Calculated properties

[r²SCAN+rVV10] Ba5PbS6 in C2/m: C44 = 37.0 GPa, C55 = 37.1 GPa, C66 = 27.1 GPa, C15 = -13.9 GPa, C25 = 13.5 GPa, C35 = 0.0 GPa
[r²SCAN+rVV10] LaPSeY in R3m, #160: Drude plasma frequency = 4.28 eV, √⟨v_F²⟩ = 7.03 ×10⁵ m/s, figure of merit ρ0λ = 19.5 ×10⁻¹⁶ Ω m², lowest Drude plasma frequency = 3.90 eV, Drude plasma energy (maximum over directions) = 4.45 eV, resistivity–mean free path product along the best axis = 18.2 ×10⁻¹⁶ Ω m²
[r²SCAN+rVV10] Cl₁₈Cs₂SrTa₆ in R3̄, #148: Vzz at the Cs nucleus = 2.82 ×10²¹ V/m², EFG asymmetry (Cs) = 0.00, magnitude of the Cs quadrupole coupling constant = 0.234 MHz, highest zero-field quadrupole resonance frequency of the Cs nuclei = 0.050 MHz, Vzz at the Sr nucleus = -0.85 ×10²¹ V/m², EFG asymmetry (Sr) = 0.00
[DFT (r2SCAN)] Ga₃V in I4/mmm, #139: interband contribution to ε2 at 0.5 eV = 15, interband contribution to ε2 at 0.75 eV = 15, interband contribution to ε2 at 1 eV = 15, interband contribution to ε2 at 1.25 eV = 16, interband contribution to ε2 at 1.5 eV = 26, interband contribution to ε2 at 2 eV = 20